DFT results

LAK with a full core hole on r2SCAN geometries run on InGaZnO4 (amorphous), O atom (neighbours Ga at 1.87 Å (which has 4 O), In at 2.16 Å (5 O), Zn at 2.26 Å (5 O), In at 2.34 Å (5 O); 2.39 Å from the defect) at an O vacancy (charge +2; the missing O was bonded to 3 In and 1 Zn; nearest metals Zn at 1.7 Å, In at 2.2 Å, In at 2.3 Å, Ga at 3.1 Å and Ga at 3.3 Å) (remark: such values missed their lab check; a learned potential made the glass; includes a lasting rearrangement of the glass) finished: shift in the O K-edge absorption threshold with respect to the same atom without the defect = -0.48 eV, shift of the intensity-weighted mean energy of the O K-edge absorption vs. the same atom with the defect absent = -0.58 eV